DFT results

- Ga2Co3Ni3 (space group Pmmm), +3.6% (001) biaxial strain: DFT (r2SCAN) density of electronic states g(E) within roughly 0.2 eV on either side of the Fermi level 0.759 states/eV per atom, spin polarization near E_F -65.75 %, max. atomic spin moment m_s 1.889 μB
- RuSrAs (space group P4/nmm): optB88-vdW density of electronic states g(E) within roughly 0.2 eV on either side of the Fermi level 0.679 states/eV per atom
- Sc2YSb3 (space group I4/mmm): hybrid DFT (HSE06) density of electronic states g(E) within roughly 0.2 eV on either side of the Fermi level 0.097 states/eV per atom
- Ni7Ir (space group Fm-3m), +3% [001] uniaxial strain: DFT (r2SCAN) density of electronic states g(E) within roughly 0.2 eV on either side of the Fermi level 1.254 states/eV per atom, spin polarization near E_F -69.58 %, max. atomic spin moment m_s 0.885 μB
- HfZr4SiN2 (space group P-6m2), lattice parameters set to Ti4HfSiN2 values: r2SCAN+rVV10 density of electronic states g(E) within roughly 0.2 eV on either side of the Fermi level 0.440 states/eV per atom
- Zn3Ag5 (space group Amm2): DFT-PBEsol density of electronic states g(E) within roughly 0.2 eV on either side of the Fermi level 0.270 states/eV per atom
- Co6WTa (space group I4mm): rSCAN density of electronic states g(E) within roughly 0.2 eV on either side of the Fermi level 0.864 states/eV per atom
- WZrS4 (space group P2/m): DFT (LDA) density of electronic states g(E) within roughly 0.2 eV on either side of the Fermi level 0.554 states/eV per atom
- Eu2Zn2GeSn (space group P-6m2): DFT (r2SCAN) (remark: doubtful: it relaxed to a cell whose proportions differ from the given one's by over 8%) density of electronic states g(E) within roughly 0.2 eV on either side of the Fermi level 0.978 states/eV per atom, spin polarization near E_F 94.94 %, G_Hill 35.43 GPa, polycrystalline Young's modulus (Hill) 85.62 GPa, elastic constant C11 123.5 GPa, elastic constant C12 27.76 GPa
- NbS2 (space group R-3m), -3% uniaxial strain along [11-20]: rVV10 density of electronic states g(E) within roughly 0.2 eV on either side of the Fermi level 0.605 states/eV per atom, ⟨v_F⟩ 4.327 10⁵ m/s, ΔE vs. the undeformed cell 7.583 meV atom⁻¹, axial stress under uniaxial loading (tensile positive) -4.203 GPa
- Ga2Ti2Fe (space group P4/mbm): GAM density of electronic states g(E) within roughly 0.2 eV on either side of the Fermi level 0.756 states/eV per atom, spin polarization near E_F -7.02 %, max. atomic spin moment m_s 2.806 μB
- IrAg2I6 (space group R-3): HSE06+D3(BJ) density of electronic states g(E) within roughly 0.2 eV on either side of the Fermi level 0.788 states/eV per atom
- IrRhSrGe2 (space group I-4m2): hybrid DFT (HSE06) density of electronic states g(E) within roughly 0.2 eV on either side of the Fermi level 0.194 states/eV per atom
- L12 Ru3Nb (space group Pm-3m), ε = +2.4% along [110], all other strain components zero: vdW-DF density of electronic states g(E) within roughly 0.2 eV on either side of the Fermi level 1.185 states/eV per atom, ⟨v_F⟩ 4.591 10⁵ m/s
- Co2UGe2 (space group I4/mmm), +1.6% (001) biaxial strain: DFT-PBEsol density of electronic states g(E) within roughly 0.2 eV on either side of the Fermi level 1.687 states/eV per atom, spin polarization near E_F 66.67 %, max. atomic spin moment m_s 1.520 μB, ΔE vs. the undeformed cell 3.494 meV atom⁻¹, mean in-plane stress (negative in compression) 2.726 GPa
- Re3Ir (space group Pm-3m), +1% biaxial strain in the (001) plane: DFT (r2SCAN) density of electronic states g(E) within roughly 0.2 eV on either side of the Fermi level 0.720 states/eV per atom, ⟨v_F⟩ 5.659 10⁵ m/s, ΔE vs. the undeformed cell 4.674 meV atom⁻¹, mean in-plane stress (negative in compression) 5.284 GPa
- SnPtRhSc (space group I-4m2): vdW-DF-cx density of electronic states g(E) within roughly 0.2 eV on either side of the Fermi level 0.443 states/eV per atom, ⟨v_F⟩ 2.816 10⁵ m/s
- Ni3In (space group P63/mmc), +4.5% biaxial strain in the (0001) plane: DFT (LDA) density of electronic states g(E) within roughly 0.2 eV on either side of the Fermi level 1.122 states/eV per atom, spin polarization near E_F -22.97 %, max. atomic spin moment m_s 0.113 μB
- Pd2Si (space group P-62m): r2SCAN+SOC density of electronic states g(E) within roughly 0.2 eV on either side of the Fermi level 0.202 states/eV per atom
- SnTa3Ge5 (space group C2): DFT-PBEsol density of electronic states g(E) within roughly 0.2 eV on either side of the Fermi level 0.378 states/eV per atom
- RuVHf2 (space group P4/mmm): DFT (LDA) (remark: not the ground state) density of electronic states g(E) within roughly 0.2 eV on either side of the Fermi level 1.414 states/eV per atom, ⟨v_F⟩ 3.208 10⁵ m/s, max. atomic spin moment m_s 0.000 μB
- Ni5Co (space group P-62m): DFT (r2SCAN) density of electronic states g(E) within roughly 0.2 eV on either side of the Fermi level 1.317 states/eV per atom, spin polarization near E_F -77.93 %, G_Hill 87.73 GPa, polycrystalline Young's modulus (Hill) 232.8 GPa, elastic constant C11 363.2 GPa, elastic constant C12 172.9 GPa
- ZnCuPdLa (space group R3m): DFT (r2SCAN) density of electronic states g(E) within roughly 0.2 eV on either side of the Fermi level 0.581 states/eV per atom, ⟨v_F⟩ 5.150 10⁵ m/s
- Y5P4S (space group Immm): DFT-PBEsol density of electronic states g(E) within roughly 0.2 eV on either side of the Fermi level 0.177 states/eV per atom, G_Hill 64.39 GPa, polycrystalline Young's modulus (Hill) 157.2 GPa, Poisson's ratio (Hill) 0.221, polycrystalline longitudinal sound velocity 6.255 km s⁻¹, transverse sound velocity v_t of the polycrystalline aggregate 3.744 km s⁻¹